Simulation summary

r²SCAN gives trigonal HfZrVN₃ (P3m1, no. 156) (remark: not the ground state; doubtful) a mean density of states in a window of roughly ±0.2 eV centred on EF of 0.504 states/eV per atom, a direction-averaged Drude plasma frequency of 5.510 eV, an unscreened plasma energy in the basal plane of 5.561 eV, a c-axis unscreened plasma energy of 5.407 eV, a ρ0λ averaged over transport directions of 8.741 10⁻¹⁶ Ω m² and a ρλ figure of merit for basal-plane transport of 7.829 10⁻¹⁶ Ω m².
rSCAN gives Mg3AuAl3Si2 (P-62m) a mean density of states in a window of roughly ±0.2 eV centred on EF of 0.234 states/eV per atom.
r²SCAN gives orthorhombic Cr₄N (Cmmm, no. 65) (at 5 GPa) a mean density of states in a window of roughly ±0.2 eV centred on EF of 1.052 states/eV per atom.
r²SCAN predicts that tetragonal TaNb₂Mo₃ (P4/mmm, no. 123) (on the lattice of TaW2Mo3) has a mean density of states in a window of roughly ±0.2 eV centred on EF of 0.553 states/eV per atom, a direction-averaged Drude plasma frequency of 8.242 eV, an unscreened plasma energy in the basal plane of 8.483 eV, a c-axis unscreened plasma energy of 7.737 eV, a ρ0λ averaged over transport directions of 6.553 10⁻¹⁶ Ω m² and a ρλ figure of merit for basal-plane transport of 6.264 10⁻¹⁶ Ω m².
MS2 gives tetragonal Ni₂CuSn (I4/mmm, no. 139) a mean density of states in a window of roughly ±0.2 eV centred on EF of 0.551 states/eV per atom and a ⟨vF⟩ of 5.215 10⁵ m/s.
HSE gives cubic TaCoCu₄ (F-43m, no. 216) (remark: doubtful: a missing or small moment may come from starting with too little spin, or none) a mean density of states in a window of roughly ±0.2 eV centred on EF of 0.130 states/eV per atom.
HSE gives cubic ScZrAl₄ (F-43m, no. 216) a mean density of states in a window of roughly ±0.2 eV centred on EF of 0.297 states/eV per atom.
r²SCAN gives rhombohedral perovskite LaCuO₃ (+2.4% uniaxial strain along [11-20], other dimensions held) a mean density of states in a window of roughly ±0.2 eV centred on EF of 0.261 states/eV per atom, a strain energy of 5.034 meV per atom and an axial stress under uniaxial loading (tensile positive) of 5.789 GPa.
HSE gives hexagonal Ni₂GaAl (P6₃/mmc, no. 194) a mean density of states in a window of roughly ±0.2 eV centred on EF of 0.320 states/eV per atom.
HSE12s+SOC gives L10 VPt (+2% biaxial strain in the (001) plane, other dimensions held) a mean density of states in a window of roughly ±0.2 eV centred on EF of 0.469 states/eV per atom, a ⟨vF⟩ of 6.295 10⁵ m/s, a strain energy of 21.63 meV per atom and an average in-plane stress (σxx + σyy)/2 (tensile > 0) of 12.03 GPa.
mBEEF predicts that cubic Zr₂MoRh (Fm-3m, no. 225) has a mean density of states in a window of roughly ±0.2 eV centred on EF of 0.692 states/eV per atom and a ⟨vF⟩ of 4.598 10⁵ m/s.
LDA gives tetragonal PtTe₃ (P4/mmm, no. 123) a mean density of states in a window of roughly ±0.2 eV centred on EF of 0.519 states/eV per atom.
HSE12 predicts that cubic beryllium telluride (Fm-3m, no. 225) has a mean density of states in a window of roughly ±0.2 eV centred on EF of 0.184 states/eV per atom and a ⟨vF⟩ of 7.060 10⁵ m/s.
r²SCAN predicts that CaMoB4 (P6/mmm) has a mean density of states in a window of roughly ±0.2 eV centred on EF of 0.201 states/eV per atom, a direction-averaged Drude plasma frequency of 4.611 eV, an unscreened plasma energy in the basal plane of 5.348 eV, a c-axis unscreened plasma energy of 2.566 eV, a ρ0λ averaged over transport directions of 15.31 10⁻¹⁶ Ω m² and a ρλ figure of merit for basal-plane transport of 11.64 10⁻¹⁶ Ω m².
rVV10 gives monoclinic HfTiSe₂Te₂ (P2/m, no. 10) a mean density of states in a window of roughly ±0.2 eV centred on EF of 0.314 states/eV per atom, a GH of 19.29 GPa, an isotropic Young's modulus in the Voigt–Reuss–Hill (VRH) scheme of 48.25 GPa and a ν (Hill average) of 0.251.
r²SCAN gives monoclinic Ta₂WMoC₂ (Pm, no. 6) a mean density of states in a window of roughly ±0.2 eV centred on EF of 0.408 states/eV per atom, a direction-averaged Drude plasma frequency of 5.305 eV and a ρ0λ averaged over transport directions of 10.88 10⁻¹⁶ Ω m².
HSE gives Sn2GeC5 (P3m1) a mean density of states in a window of roughly ±0.2 eV centred on EF of 0.019 states/eV per atom.
TPSS predicts that orthorhombic LaScGe₂ (Amm2, no. 38) has a mean density of states in a window of roughly ±0.2 eV centred on EF of 0.745 states/eV per atom and a ⟨vF⟩ of 3.016 10⁵ m/s.
rVV10 gives orthorhombic ZnBiCl (Cmcm, no. 63) a mean density of states in a window of roughly ±0.2 eV centred on EF of 0.039 states/eV per atom.
SG4 predicts that tetragonal Ru₄RhAl₅ (P4/m, no. 83) has a mean density of states in a window of roughly ±0.2 eV centred on EF of 0.688 states/eV per atom.
MS0 predicts that rhombohedral NaRhF₆ (R-3, no. 148) (-2.4% biaxial strain in the (0001) plane, other dimensions held) has a mean density of states in a window of roughly ±0.2 eV centred on EF of 0.611 states/eV per atom, a spin polarization P close to the Fermi level of -100 % and a largest on-site spin moment of 1.196 Bohr magnetons.
LDA predicts that tetragonal TaNi₂Ag (P4/mmm, no. 123) (on the lattice of VNi2Ag) has a mean density of states in a window of roughly ±0.2 eV centred on EF of 0.689 states/eV per atom.
LDA gives tetragonal Ti₂Sn (I4/mmm, no. 139) a mean density of states in a window of roughly ±0.2 eV centred on EF of 1.079 states/eV per atom and a ⟨vF⟩ of 1.869 10⁵ m/s.
rVV10 predicts that Sn3TeS3Se2 (P3m1) has a mean density of states in a window of roughly ±0.2 eV centred on EF of 0.208 states/eV per atom, a GH of 14.12 GPa, an isotropic Young's modulus in the Voigt–Reuss–Hill (VRH) scheme of 37.17 GPa, an elastic stiffness coefficient c11 of 82.30 GPa, an elastic stiffness coefficient c12 of 33.25 GPa and an elastic stiffness coefficient c13 of 20.18 GPa.